{"formula": "Br12 Ni1 Ta2", "sg": "P-1, triclinic", "xc": "r2SCAN+rVV10", "ρ_calc [g/cm3]": 5.490, "mean NN distance [Å]": 2.489, "a-axis lattice constant [Å]": 6.393, "b [Å]": 6.897, "lattice parameter c [Å]": 11.20, "average distance from the Br site to the atoms in its nearest-neighbour shell [Å]": 2.540}
{"formula": "Cl1 I1 Ni1 O2 Sr2", "sg": "I4mm, tetragonal", "xc": "r2SCAN", "formation energy per atom [eV/atom]": -2.22}